DFT results

Crystal & Space group & Method & Result & expt. \\
\hline
rock-salt CsBr & Fm-3m & r²SCAN+rVV10 & density 3.75 g/cm³; energy above competing phases 42 meV/atom; cohesive energy 3.15 eV/atom & CsBr (Pm-3m): cohesive energy = 591 kJ/mol, or 3.06 eV per atom (heats of formation); CsBr (phase not stated): density = 4.5692 g/cm³ (80 K) \\
Hf3Co2Ni2Si4 & Imm2 & DFT-r2SCAN & density 9.70 g/cm³; energy above competing phases 5 meV/atom; cohesive energy 5.95 eV/atom; states at Fermi level 0.36 per eV per atom & - \\
monoclinic FLiO$_{3}$S & C2/m, #12 & rev-vdW-DF2 & density 2.26 g/cm³; energy above competing phases -32 meV/atom & - \\
rhombohedral SbSeTeTl & R3m, #160 & r²SCAN+rVV10 & density 7.17 g/cm³; energy above competing phases 5 meV/atom; cohesive energy 2.90 eV/atom & - \\
Li4(HF2)F3 & P-6m2 & DFT-PBE & density 2.42 g/cm³; energy above competing phases 19 meV/atom; cohesive energy 4.13 eV/atom & - \\
Cu2SnBr6 & R-3 & r²SCAN+rVV10 & density 4.96 g/cm³; energy above competing phases 16 meV/atom; cohesive energy 2.83 eV/atom & - \\
Rb2CoCl2F4 & I4/mmm & r²SCAN+U & density 3.56 g/cm³; energy above competing phases 112 meV/atom & - \\
monoclinic Mg$_{3}$NiO$_{4}$ & C2/c, #15 & r²SCAN+U & density 4.39 g/cm³; energy above competing phases 7 meV/atom & - \\
Li4Co5O9 & C2/m & r²SCAN+U & density 5.19 g/cm³; energy above competing phases 52 meV/atom; states at Fermi level 0.08 per eV per atom & - \\
tetragonal Ba$_{2}$Ca$_{4}$CuHg & P4/mmm, #123 & DFT-r2SCAN & density 3.90 g/cm³; cohesive energy 2.21 eV/atom & - \\
cubic GeOsW & F-43m, #216 & DFT-r2SCAN & density 14.38 g/cm³; cohesive energy 6.65 eV/atom; states at Fermi level 0.047 per eV per atom & - \\
alpha-ClCs & - & r²SCAN+rVV10 & density 4.10 g/cm³; energy above competing phases -361 meV/atom; cohesive energy 3.39 eV/atom & density = 3.988 g/cm³ (ClCs structure, 298 K, X-ray density, X-ray diffraction), cohesive energy = 3.23 eV per atom \\